Computed values

formula  symmetry  system  method  remark  result
a (110) superlattice of rock-salt MgO and BeO  -  4 and 2 cation planes in turn, stress-free, space group P21, pseudocubic axes a ≤ b, single domain at 0 K and fixed strain  DFT (LDA)  not checked against measurements; r2SCAN+rVV10 misses the rise in permittivity seen in real (Be,Mg)O films  mean static relative permittivity 11.0; out-of-plane static dielectric constant 8.90; static ε_r (E ∥ a) 13.4; zero-frequency dielectric constant for E ∥ b 7.72; static dielectric tensor component ε_cc 11.9
[CrCl₆]3- in aqueous media  -  octahedral, quartet  ωB97M-V/SMD//B3LYP-D4 with no outer waters  -  partial charge on Cr from IAO population analysis 1.18 e; IAO charge per coordinated Cl (avg.) -0.70 e; Cr spin population 3.05
gaseous CH3CFCH  -  -  ωB97M-V//ωB97X-D3(BJ)  not checked against measurements  AEA (anion consists of loosely bound fragments) 2.01 eV
non-crystalline InGaZnO₄  -  O atom (neighbours Ga at 2.03 Å (which has 4 O), Zn at 2.04 Å (4 O), In at 2.09 Å (6 O), Zn at 2.11 Å (4 O); 3.61 Å from the defect) at interstitial H (charge -1; as H on metal; nearest metals Zn at 1.7 Å, In at 2.1 Å, Zn at 2.9 Å, Ga at 3.0 Å and In at 3.2 Å)  LAK ΔSCF on r2SCAN geometries  not checked against measurements; a learned potential made the glass; usually not the lowest form at this charge; includes a lasting rearrangement of the glass; without the cell's charged background, about 0.2 eV higher per unit of positive charge  O 1s core-level shift (CLS) from the mean O binding energy in the pristine film 0.84 eV
F segregated at the Σ5 (210)[001] symmetric tilt grain boundary in fcc Rh  -  substituting for Rh 0.9 Å from the boundary plane, one solute atom per 0.81 nm²  DFT-r2SCAN  this method missed its lab check  dopant or impurity segregation energy, bulk Rh substitutional site as zero (negative if trapped) -1.30 eV
C  #227  Au interstitial  DFT-r2SCAN  the guest may have taken a host atom's site  nearest-neighbor Au-C distance (charge state +2) 1.90 angstrom
CH₂NH₂* → CH₂* + NH₂* on Al-terminated θ-CuAl₂(001)  -  -  optB88-vdW//rev-vdW-DF2  the same calculation in rev-vdW-DF2 missed its lab check  activation energy from the adsorbed reactant 1.25 eV
m-HfO₂ (1̄11) slab in vacuum (P21/c, 6 cation layers)  -  bare, doped with 1 La for Hf and 1 interstitial H per 44 Å² cell, dopants in the outermost cation layer  PBEsol on r2SCAN+rVV10 geometries  not checked against measurements  dopant formation energy with H₂O and hexagonal La₂O₃ as sources and monoclinic HfO₂ as sink -1.766 eV per La; change in vacuum-level offset upon doping (face nearer the dopants minus far face) -1.35 eV
free pair of neutral beryllium and calcium atoms  -  lowest electronic state found, classical scattering by the repulsive part of the potential, Be striking Ca at rest, by laboratory energy  scalar-relativistic r2SCAN  not checked against measurements  stopping cross section due to elastic nuclear collisions at 122 eV 71.2 eV Å²; stopping cross section due to elastic nuclear collisions at 367 eV 102 eV Å²; stopping cross section due to elastic nuclear collisions at 1225 eV 130 eV Å²; stopping cross section due to elastic nuclear collisions at 3675 eV 141 eV Å²
bare rutile SnO2(110)  -  ordered monolayer of the thiol C8H18S (R-SH → RS* + H*, R = octyl, H* on a surface anion)  BEEF-vdW on rev-vdW-DF2 geometries  this kind of calculation missed its lab check; sensitive to the slab's thickness; at one density or more, the slab's gap closes, so charge may pass between its sides  SAM packing density with the lowest energy per adsorbate (2.33 vs 3.11 vs 4.66) 2.33 molecules/nm²
the reaction RhCl2* + H* → RhCl* + HCl* on Al/Rh-terminated RhAl(110)  -  -  rev-vdW-DF2  this method puts whole depositions too far uphill  reaction energy for separately adsorbed reactants and products 1.73 eV
wurtzite AlN  -  B-on-Al substitution paired with a vacant N site, in its lowest form at each charge  DD-r2SCAN  not checked against measurements  acceptor ionization energy (-1/0) 5.40 eV; d(E_T − E_V)/dp, 0/-1 level 35 meV/GPa; pressure dependence of the (0/-1) level depth below E_C, d(E_C − E_T)/dP 9 meV/GPa